First-principles data

chalcopyrite ZnGeAs2 (I-42d, no. 122); DFT-PBE; theoretical gap between filled and empty levels 0.026 eV
Ga4As3Sb (R3m, no. 160), neutral As vacancy (V_As) (site 1 of 3), cell size N_atoms = 32; DFT-PBE; theoretical gap between filled and empty levels 0.000 eV